Computed values

Cu2CdHfSe4 in I-42m
functional: MACE-MPA-0 (machine-learned potential)
average volume per atom: 25.2 Å3/atom

Mg4Hg2STe5 in P3m1, at 3 GPa
functional: PET-MAD-S 1.6 (machine-learned potential)
average volume per atom: 24.5 Å3/atom

Mo2Ag3Co3 in Amm2, ε_[010] = +1.5%, uniaxial
functional: GGA-PBEsol
average volume per atom: 14.1 Å3/atom

BaMg2LaCu in P4/mmm
functional: SevenNet-l3i5 (machine-learned potential)
average volume per atom: 30.1 Å3/atom